Simulation summary

Within r²SCAN ΔSCF on r²SCAN+rVV10 geometries, a surface Ir atom (bonded to 9 Ir, and to F of the adsorbate; 1.2 Å below the adsorbate-free surface's top heavy atom) beside reacted hexafluorobutadiene (split into F (on Ir) and C4F5 (on Ir and O)) on O-covered Ir(111) (0.25 ML, fcc sites, 2×2) (adsorbed at an areal density of 0.98/nm²) (remark: its lab check passed, but had no case like this; other products may be lower) is found to have a core-level Ir 4f7/2 binding energy (from the Fermi level, calibrated to one measured line) of 60.78 eV, a core-level Ir 4f7/2 binding-energy shift (relative to the substrate's own line) of -0.03 eV, an initial-state part of the Ir 4f7/2 shift (relative to the substrate's own line) of -0.05 eV and a final-state (screening) part of the Ir 4f7/2 shift (relative to the substrate's own line) of 0.02 eV.